First-principles data

Task: estimate the B3LYP-D4/C-PCM result for the transition state in the aqueous cleavage of the Ge-Te bond of GeH2(OH)-TeGeH3 (a cluster model of GeTe) by HCl (3 further explicit waters, etchant at 1 mol/L, its parts already together, direct path with no adduct; at this point: Ge-Cl forms and Ge-Te breaks).
Answer: interatomic distance r(Ge-Te) for the bond to the departing group 3.048 Å, magnitude of the unstable-mode frequency 37 cm-1, length of the forming Ge–Cl bond 2.356 Å and ∠(incoming group···central atom–leaving group) 176 degrees

Task: estimate the B3LYP-D4/C-PCM result for the transition state in the aqueous cleavage of the Ge-Te bond of GeH2(OH)-TeGeH3 (a cluster model of GeTe) by OH⁻ (3 further explicit waters, etchant at 1 mol/L, direct path with no adduct; at this point: Ge-O forms and Ge-Te breaks).
Answer: interatomic distance r(Ge-Te) for the bond to the departing group 2.639 Å, magnitude of the unstable-mode frequency 98 cm-1, length of the forming Ge–O bond 2.672 Å and ∠(incoming group···central atom–leaving group) 178 degrees

Task: estimate the B3LYP-D4/C-PCM result for the second transition state in the aqueous oxidation of the Ge-Te bond of GeH2(OH)-TeGeH3 (a cluster model of GeTe) by H2O2 (3 further explicit waters, etchant at 1 mol/L, multistep oxidation; at this point: 2 H transfers).
Answer: interatomic distance r(Ge-Te) for the bond to the departing group 2.685 Å and magnitude of the unstable-mode frequency 926 cm-1

Task: estimate the B3LYP-D4/C-PCM result for the fourth transition state in the aqueous oxidation of the Ge-Te bond of GeH2(OH)-TeGeH3 (a cluster model of GeTe) by H2O2 (3 further explicit waters, etchant at 1 mol/L, multistep oxidation; at this point: 2 H transfers).
Answer: interatomic distance r(Ge-Te) for the bond to the departing group 2.669 Å and magnitude of the unstable-mode frequency 187 cm-1